{"formula": "gaseous GaH2(NHtBu)", "case": "name: (tert-butylamido)dihydridogallium", "xc": "ωB97M-V without VV10//ωB97X-D3(BJ)", "remark": "not checked against measurements", "isotropic static electronic polarizability [Å³]": 13.5}
{"formula": "gaseous AlCl2(NEt2)", "case": "name: dichloro(diethylamido)aluminium", "xc": "ωB97M-V without VV10//ωB97X-D3(BJ)", "remark": "not checked against measurements", "isotropic static electronic polarizability [Å³]": 16.2}
{"formula": "gaseous TiH2Cl", "case": "name: chlorodihydridotitanium", "xc": "ωB97M-V without VV10//ωB97X-D3(BJ)", "remark": "not checked against measurements", "isotropic static electronic polarizability [Å³]": 8.60}
{"formula": "gaseous Ru(Me-amd)(CO)2", "case": "name: dicarbonyl(N,N'-dimethylacetamidinato)ruthenium", "xc": "ωB97M-V without VV10//ωB97X-D3(BJ)", "remark": "not checked against measurements", "isotropic static electronic polarizability [Å³]": 19.7}